Computed values

| Formula | Space group | Functional | Calculated E_gap [eV] |
|---|---|---|---|
| Na2NiPdF8 | Cmmm | DFT-HSE06 | 2.5 |
| Sr3CePu2N6 | No. 12 | DFT-HSE06 | 1.4 |
| NaSc2PaS6 | R3 | DFT-HSE06 | 3.0 |
| C12H17Cl2NO4 | P-1 | DFT-HSE06 | 2.1 |
| LiSbTe3O12 | No. 3 | DFT-HSE06 | 3.5 |
| Ca4BiAsN | No. 63 | r2SCAN+rVV10 | 0.0 |
| Sr3MnSn2O9 | No. 164 | r2SCAN+U | 1.5 |
| MnVS3 | No. 11 | DFT-HSE06 | 0.0 |
| Li3LuS3 | No. 148 | DFT-HSE06 | 4.1 |
| Ba2Ag2USe5 | No. 12 | DFT-HSE06 | 1.9 |
| SrRhIr | No. 74 | DFT-HSE06 | 0.0 |
| Ca3Ni8Sn | No. 160 | DFT-r2SCAN | 0.0 |